[r²SCAN+rVV10] amorphous Ta2O5 surface at a coverage of 4.7 OH per nm², C atom (in C9H24N3Zr; bonded to 2 H, N and C; one of 3 alike) of the adsorbed product of the step O-H* + Zr(NEtMe)4 → O-Zr(NEtMe)3* + HNEtMe, coverage 0.79 per nm² (remark: one small patch, and a learned potential made the glass; the surface is metastable, as it has a lower form; the product may have lower forms): shortest bond length C-H = 1.09 Å, longest bond length C-H = 1.10 Å, bond length C-N = 1.46 Å, bond length C-C = 1.53 Å, height above the adsorbate-free surface's top heavy atom = 0.5 Å
[r²SCAN+rVV10] pristine (-111) facet of m-ZrO2, C atom (bonded to 3 H and N; C-N 1.43 Å; one of 7 alike) of intact adsorbed Sn(NMe2)4, coverage 0.75 per nm²: shortest bond length C-H = 1.09 Å, longest bond length C-H = 1.11 Å, height above the adsorbate-free surface's top heavy atom = 2.0 Å
[r²SCAN+rVV10] F-terminated Si(100)-(2×1) (one F per dimer atom), C atom (in C2H6N; bonded to 3 H and N; one of 2 alike) of reacted Sn(NMe2)4 (split into C6H18FN3Sn (with F from the slab, with no bond to the surface) and C2H6N (on Si)), coverage 0.85 per nm² (remark: other products may be lower): shortest bond length C-H = 1.09 Å, longest bond length C-H = 1.10 Å, bond length C-N = 1.46 Å, height above the adsorbate-free surface's top heavy atom = 1.2 Å
[r²SCAN+rVV10] fluorinated monoclinic HfO2(-111), with 18.3 F per nm², C atom (bonded to 3 H, and to Hf of the surface) of intact adsorbed InMe3, coverage 0.76 per nm² (remark: the surface is metastable, as it has a lower form; partly dissociated, with a bond stretched by over 18%; at best metastable, as a reacted form is lower; a bond of the surface opens): shortest bond length C-H = 1.09 Å, longest bond length C-H = 1.10 Å, bond length C-Hf (to the surface) = 2.29 Å, height above the adsorbate-free surface's top heavy atom = 0.0 Å
[r²SCAN+rVV10] amorphous InGaZnO4 with 6.9 OH per nm², C atom (in C6H17HfN2O; bonded to 3 H and N; C-N 1.45 Å) of the adsorbed product of the step O-Hf(NEtMe)3* + H2O → O-Hf(NEtMe)2(OH)* + HNEtMe (earlier: Hf(NEtMe)4 binds at O-H and loses NEtMe as HNEtMe), coverage 0.86 per nm² (remark: one small patch, and a learned potential made the glass; the surface is metastable, as it has a lower form; the product may have lower forms): shortest bond length C-H = 1.09 Å, longest bond length C-H = 1.10 Å, height above the adsorbate-free surface's top heavy atom = 3.5 Å
[r²SCAN+rVV10] hydroxyl-covered β-Ga2O3(010) slab with 5.8 terminal and 5.8 bridging OH per nm² of surface, C atom (in C8H24N4Ta; bonded to 3 H and N; one of 8 alike) of the adsorbed product of the step O-H* + Ta(NMe2)5 → O-Ta(NMe2)4* + HNMe2, coverage 0.73 per nm² (remark: the product may have lower forms): shortest bond length C-H = 1.09 Å, longest bond length C-H = 1.10 Å, bond length C-N = 1.45 Å, height above the adsorbate-free surface's top heavy atom = 2.7 Å
[r²SCAN+rVV10] clean (010) face of orthorhombic NiSi (Pnma, shortest axis b), C atom (bonded to 2 H, C and Zn) of intact adsorbed ZnEt2, coverage 0.44 per nm² (remark: the thin slab distorts; the surface is metastable, as it has a lower form; at best metastable, as a reacted form is lower): shortest bond length C-H = 1.09 Å, longest bond length C-H = 1.10 Å, bond length C-C = 1.52 Å, bond length C-Zn = 2.00 Å, height above the adsorbate-free surface's top heavy atom = 2.9 Å
[r²SCAN+rVV10] hydroxyl-covered α-Al2O3(1-102) bearing 4.1 bridging and 4.1 terminal OH per nm², C atom (in C2H6Al; bonded to 3 H and Al) of reacted AlMe3 (split into C2H6Al (on Al and O) and CH3 (on Al)), coverage 0.82 per nm² (remark: other products may be lower): shortest bond length C-H = 1.09 Å, longest bond length C-H = 1.10 Å, bond length C-Al = 1.95 Å, height above the adsorbate-free surface's top heavy atom = 2.2 Å